Calculated properties

Calculations on Sr2Ca2Cu(PO4)3 [I-4] with r²SCAN yield a shear modulus of 43 GPa and a Young's modulus of 109 GPa. Calculations on Bi2Ge2S7 [P1, No. 1] with r2SCAN+rVV10 yield a shear modulus of 10 GPa and a Young's modulus of 24 GPa. With r²SCAN, we obtain for Sc2B3C [P6/mmm, No. 191] a shear modulus of 221 GPa and a Young's modulus of 494 GPa. With r2SCAN+rVV10, we obtain for Ni6La2Ca3 [R-3m, No. 166] a shear modulus of 19 GPa and a Young's modulus of 51 GPa. Calculations on Nb7Sb [I4/mmm, No. 139] with r²SCAN yield a shear modulus of 46 GPa and a Young's modulus of 126 GPa. Calculations on Fe8TiO14 [R3] with r2SCAN+U yield a shear modulus of 88 GPa and a Young's modulus of 231 GPa. With r²SCAN, we obtain for ZnMgF4 [Cmmm, No. 65] a shear modulus of 45 GPa and a Young's modulus of 119 GPa. With r²SCAN, we obtain for TlFeCo2 [Cmcm, No. 63] a shear modulus of 46 GPa and a Young's modulus of 122 GPa. Calculations on GaLa3N [Imma, No. 74] with r²SCAN yield a shear modulus of 36 GPa and a Young's modulus of 92 GPa. With r²SCAN, we obtain for NiCoMnGe [P4/nmm, No. 129] a shear modulus of 78 GPa and a Young's modulus of 205 GPa. With r2SCAN+rVV10, we obtain for MnSO7Se [P-3, No. 147] a shear modulus of 31 GPa and a Young's modulus of 73 GPa. With r²SCAN, we obtain for Sn5Ni4Ba9O27 [Cm, No. 8] a shear modulus of 42 GPa and a Young's modulus of 112 GPa. Calculations on ThYSi2 [C2/c, No. 15] with r²SCAN yield a shear modulus of 46 GPa and a Young's modulus of 119 GPa. Calculations on Cd2PmF7 [I4/m, No. 87] with r2SCAN+rVV10 yield a shear modulus of 37 GPa and a Young's modulus of 99 GPa. Calculations on Cu3SbTe4 [I-42m, No. 121] with r2SCAN+rVV10 yield a shear modulus of 21 GPa and a Young's modulus of 56 GPa. Calculations on PaLuO4 [P4/mmm, No. 123] with r²SCAN yield a shear modulus of 95 GPa and a Young's modulus of 249 GPa. With r²SCAN, we obtain for Al2YN3 [Cmc21, No. 36] a shear modulus of 82 GPa and a Young's modulus of 214 GPa. Calculations on V2ZnO6 [Cmce, No. 64] with r²SCAN yield a shear modulus of 34 GPa and a Young's modulus of 83 GPa. With r²SCAN, we obtain for MoAl6InAg8F32 [P-1, No. 2] a shear modulus of 19 GPa and a Young's modulus of 51 GPa. With r²SCAN, we obtain for Zr2NiN3 [P21/m, No. 11] a shear modulus of 66 GPa and a Young's modulus of 177 GPa. With r²SCAN, we obtain for TiSi17N24 [Pm, No. 6] a shear modulus of 120 GPa and a Young's modulus of 309 GPa. With r²SCAN, we obtain for ZrAl2BaO6 [C2/c, No. 15] a shear modulus of 44 GPa and a Young's modulus of 115 GPa. With r²SCAN, we obtain for Ca7H12F2 [C2/m, No. 12] a shear modulus of 36 GPa and a Young's modulus of 87 GPa. Calculations on PtCs2O2 [I4/mmm, No. 139] with r2SCAN+rVV10 yield a shear modulus of 10 GPa and a Young's modulus of 28 GPa. Calculations on K2C3O3N3H [Cmcm, No. 63] with r²SCAN yield a shear modulus of 15 GPa and a Young's modulus of 39 GPa. With r²SCAN, we obtain for NaYBi2MgI12 [P312] a shear modulus of 4 GPa and a Young's modulus of 11 GPa. Calculations on Zn3Ga4Ge6N14 [P3] with r²SCAN yield a shear modulus of 101 GPa and a Young's modulus of 252 GPa. Calculations on Mg3Pt17Ga4 [P422] with r²SCAN yield a shear modulus of 73 GPa and a Young's modulus of 197 GPa. Calculations on α-ScO2H with r2SCAN+rVV10 yield a shear modulus of 61 GPa and a Young's modulus of 155 GPa. With r²SCAN, we obtain for CrGaB [Cmcm] a shear modulus of 116 GPa and a Young's modulus of 285 GPa. Calculations on PdLaGe [I41md, No. 109] with r²SCAN yield a shear modulus of 28 GPa and a Young's modulus of 77 GPa. With r²SCAN, we obtain for Ni16Ge15Te [Pm, No. 6] a shear modulus of 59 GPa and a Young's modulus of 154 GPa.